Calculated properties

1. aminated monoclinic HfO₂(001) (bridging NH₂: 3.8 nm⁻², bridging OH: 3.8 nm⁻²), surface Hf atom (bonded to 6 O; 1.7 Å below the adsorbate-free surface's top heavy atom) beside intact adsorbed O3, adsorbate coverage of 0.95 per nm²: r2SCAN ΔSCF on r2SCAN+rVV10 geometries (remark: its lab check passed, but had no case like this; the surface is metastable, as it has a lower form; at best metastable, as a reacted form is lower; a bond of the surface opens; less sure for a transition metal in a compound) core-level Hf 4f7/2 binding-energy shift (relative to the substrate's own line) 0.02 eV, initial-state part of the Hf 4f7/2 shift (relative to the substrate's own line) -0.15 eV, final-state (screening) part of the Hf 4f7/2 shift (relative to the substrate's own line) 0.17 eV